DFT results

Task: estimate the PBEsol on HSE06 geometries result for In_C in diamond (carbon) (charge 0, spin 1/2, about C3v symmetry, nucleus: C with 4 C at 1.52 to 1.55 Å, 5.41 Å from the atom with the most spin, mean of 3 alike).
Answer: isotropic HFCC for ¹³C 4.95 MHz, ¹³C anisotropic hyperfine parameter b (A∥ = a + 2b) 1.40 MHz and local spin population from Voronoi analysis 0.010 electrons

Task: estimate the DD-PBE0 on HSE06 geometries result for C_N–H_i in zinc-blende boron nitride (charge -1, spin 1/2, about Cs symmetry, nucleus: C with 4 B at 1.52 to 1.56 Å, part of the defect, 1.52 Å from the atom with the most spin) (remark: this charge is never the stable one).
Answer: isotropic HFCC for ¹³C -13.1 MHz, ¹³C anisotropic hyperfine parameter b (A∥ = a + 2b) 3.06 MHz and local spin population from Voronoi analysis 0.013 electrons

Q: What does DD-PBE0 on HSE06 geometries give for Mo_Si in zinc-blende silicon carbide (3C polytype, charge 0, spin 1, about Td symmetry, nucleus: C with 4 Si at 1.89 Å, 3.62 Å from the atom with the most spin, mean of 12 alike)?
A: The isotropic HFCC for ¹³C is -0.15 MHz, the ¹³C anisotropic hyperfine parameter b (A∥ = a + 2b) is 0.38 MHz and the local spin population from Voronoi analysis is 0.001 electrons.

Task: estimate the PBEsol on HSE06 geometries result for C_As–v_As in ZB gallium(III) arsenide (charge +1, spin 1/2, about Cs symmetry, nucleus: C with 4 Ga at 1.98 to 2.08 Å, part of the defect, 6.28 Å from the atom with the most spin) (remark: this charge is never the stable one).
Answer: isotropic HFCC for ¹³C 2.71 MHz, ¹³C anisotropic hyperfine parameter b (A∥ = a + 2b) 0.29 MHz and local spin population from Voronoi analysis 0.002 electrons